Calculated properties

PBE predicts that a thin (010)-oriented layer of TiSi (approximately 8 Å thick, with Zr on the outermost Ti sites) has a mean density of states in a window of roughly ±0.2 eV centred on EF of 0.732 states/eV per atom.
PBE predicts that a (001)-oriented monoclinic VTiSi₄ surface (space group P2/c) (8.1 Å thick film) has a mean density of states in a window of roughly ±0.2 eV centred on EF of 0.646 states/eV per atom.